With RPBE ΔSCF on r²SCAN+rVV10 geometries, we obtain for a surface Si atom (bonded to 3 Co and 2 Si, and to O of the adsorbate; 0.1 Å below the adsorbate-free surface's top heavy atom; one of 2 alike) beside intact adsorbed RuO4 on bare CoSi2(111), ending in a Si-Co-Si trilayer (coverage 0.91 per nm²) (remark: its lab check passed, but had no case like this; partly dissociated, with a bond stretched by over 18%; may be in another magnetic state; at best metastable, as a reacted form is lower; a bond of the surface opens) a core-level Si 2p3/2 binding energy (from the Fermi level, calibrated to one measured line) of 99.64 eV and a core-level Si 2p3/2 binding-energy shift (relative to the substrate's own line) of 0.14 eV.
Calculations on Ga at the coincidence boundary between Mo (110) and Ru (0001) (one solute atom per 1.05 nm², matched at 15:16 surface cells, rotated by 24.7°, Ru strained by 3% and 0.9%) with RPBE (remark: not checked against measurements; an idealized interface, with no sites tried inside the Ru) yield a segregation energy from a substitutional site in bulk Mo (negative if bound) (most stable site) of -0.43 eV.
Calculations on the reaction Si-O + HBr → Si-Br + H-O of one molecule with one Si-O bond in amorphous Si4O5N2 (at one 1.64 Å bond picked as typical, with the attacked Si bonded to 3 O and 1 N, and the leaving O to 2 Si at an angle of 117° to the bond, before the molecule comes) with r²SCAN+rVV10 (remark: a learned potential made the glass) yield a Bader charge of the attacked Si of 3.22 e and a Bader charge of the leaving O of -1.64 e.
With PBE0-D3(BJ)/SMD//B3LYP-D4, we obtain for Si-N bond cleavage in Si(OH)3-N(SiH3)2 (silicon nitride cluster model) by H2O2 in water, O-O bond of H2O2 retained (3 further explicit waters, etchant at 1 mol/L, associative path) (remark: this method missed its lab check) a Gibbs energy of the reactant complex relative to the separated reactants (25 °C) of 13.7 kJ/mol, a Gibbs energy of the first intermediate relative to the separated reactants (adduct, 25 °C) of 77.4 kJ/mol, a Gibbs energy of the second transition state relative to the separated reactants (H transfer, 25 °C) of 97.2 kJ/mol, a Gibbs energy of the second intermediate relative to the separated reactants (adduct, 25 °C) of 53.9 kJ/mol, a Gibbs energy of the third transition state relative to the separated reactants (Si-N breaks, 25 °C) of 58.4 kJ/mol and a Gibbs energy of the product complex relative to the separated reactants (25 °C) of 12.3 kJ/mol.
With harmonic transition-state theory on rev-vdW-DF2, we obtain for the reaction HCOOH* → HCO* + OH* on Ru(10-15) precovered with 1.2 dmbd per nm² (1.69 nm² cell, dmbd: 2,3-dimethylbutadiene) (remark: this method missed its lab check on clean surfaces' barriers; any barrier to entering the layer is left out) a log10 of the reaction probability per collision from the gas (300 °C, if the layer doesn't block it) of 0.0.
Calculations on the rupture of the Si–N linkage upon HF2⁻ attack on SiF3–NHSiH3 (a molecular model of silicon nitride) in aqueous media (1 further explicit water, etchant at 1 mol/L, associative path) with r²SCAN-D4/SMD//B3LYP-D4 (remark: this method missed its lab check; the vibrations don't confirm a saddle; with so few waters the separated reactants lie too high, so the etchant seems too reactive) yield a Gibbs energy of the first transition state relative to the separated reactants (Si-F forms, 25 °C) of 19.9 kJ/mol.
With r²SCAN ΔSCF, we obtain for an O atom (bonded to 1 Al at 1.79 Å and 1 Ta at 1.87 Å with an angle of 144°; bonded to the added Al; 2.0 Å into the amorphous Ta2O5 from the electrode's outer plane) at Al on Ti's site (0.3 Å outside the electrode's outer plane) in a stack of amorphous Ta2O5 between TiN(001) electrodes with 5.2 more O per nm² (remark: atoms' shifts narrowly missed their lab check; one small model of the interface) a core-level O 1s binding-energy shift (relative to the same atom without the defect) of 0.15 eV.
With ωB97M-V/C-PCM//B3LYP-D4, we obtain for the aqueous cleavage of the Si-Si bond of Si(SiH3)2F-SiH3 (a cluster model of silicon) by water (helped by NH3) (3 further explicit waters, etchant at 1 mol/L, an alternative to the lowest path found, associative path) (remark: this method missed its lab check) a Gibbs energy barrier at 25 °C (largest rise from the reactants or any minimum reached first) of 60.8 kJ/mol.
With r²SCAN+rVV10, we obtain for a freestanding (011)-oriented monoclinic Hf0.5Zr0.5O2 (P21/c) thin film with a thickness of 8 cation layers (Hf and Zr in alternate planes, with 1 × (O added as a peroxide) on each face per 38 Å² cell) (remark: not checked against measurements) a mean bond length of O bound to 2 cations (at the face with the higher vacuum level) of 1.96 Å, a mean Bader charge of O bound to 2 cations (at the face with the higher vacuum level) of -1.20 e, a mean bond length of O bound to 3 cations (at the face with the higher vacuum level) of 2.10 Å, a mean Bader charge of O bound to 3 cations (at the face with the higher vacuum level) of -1.32 e, a mean bond length of peroxide O bound to 1 cation (at the face with the higher vacuum level) of 2.04 Å and a mean Bader charge of peroxide O bound to 1 cation (at the face with the higher vacuum level) of -0.60 e.
Calculations on H3O⁺-mediated hydrolysis of the Si–O bond of Si(OH)3-OH in water (4 further explicit waters, etchant at 1 mol/L, associative path) with ωB97M-V/C-PCM//B3LYP-D4 (remark: this method missed its lab check; in ωB97M-V/SMD it lies below a neighboring minimum, so is no barrier from that side; probably too high, as the hydronium must stay beside the bond) yield a Gibbs energy of the first transition state relative to the separated reactants (Si-O forms and H transfer, 25 °C) of 57.4 kJ/mol.
With optB86b-vdW on r²SCAN geometries, we obtain for Ca on Nb's site in NbN (P-6m2) (remark: not checked against measurements; a structure wasn't relaxed in its final electronic state) a solution energy (against bulk Ca and bulk Nb) of 2.35 eV.
Calculations on the reaction 7 Al(C2H5)3(g) + ZrCl4(g) → ZrAl3(s) + 4 Al(C2H5)2Cl(g) + 13 C2H4(g) + 13/2 H2(g) with optB88-vdW//rev-vdW-DF2 (remark: this method missed its lab check, putting depositions too far uphill) yield an electronic reaction energy of 10.52 eV, a reaction free energy with each gas at 1 bar (200 °C) of -0.66 eV, a reaction free energy with each gas at 1 bar (300 °C) of -2.62 eV and a reaction free energy with each gas at 1 bar (400 °C) of -4.56 eV.
With r²SCAN+rVV10, we obtain for a freestanding (111)-oriented monoclinic HfO2 (P21/c) thin film with a thickness of 6 cation layers (bare, doped with 2 N for O and 1 O vacancy per 49 Å² cell, dopants in the outermost cation layer) (remark: not checked against measurements) a mean number of cations bound to N of 4, a mean bond length of N of 2.125 Å, a mean Bader charge of N of -1.70 e, a shortest distance from N to N of 3.70 Å, a shortest distance from N to O vacancy of 2.29 Å and a mean change in the bond vectors far from the dopants of 0.00 Å.
With r²SCAN+rVV10, we obtain for Sn_3 on clean GaAs(110) (lowest heaped or upright form) a shortest Sn-Sn distance within the cluster of 2.83 Å, a shortest distance to a surface Ga atom of 2.79 Å, a net Bader charge on the cluster of 0.37 e, a net Hirshfeld spin moment on the cluster of 0.1 μB and an adhesion energy against the free cluster frozen in this shape (positive if bound) of 2.38 eV.
Calculations on bare tetragonal SrTiO3(001), SrO-ended, after 2.5 O per nm² were each replaced by 2 F (1.21 nm² cell) with r²SCAN+rVV10 yield a highest occupied level of the slab's upper half (relative to vacuum) of -5.89 eV and a lowest unoccupied level of the slab's upper half (relative to vacuum) of -3.32 eV.
Calculations on W(CH3)6 adsorbed on the silicon-terminated (112) face of tetragonal WSi2 already covered with 18.5 tungsten atoms per square nanometer (1.24 nm² cell) with RPBE//rev-vdW-DF2 (remark: the same calculation in rev-vdW-DF2 missed its lab check on clean surfaces; an adsorbed state may be short-lived; it may split as it lands; the layer is metastable) yield an adsorption energy (negative if bound) of -2.15 eV.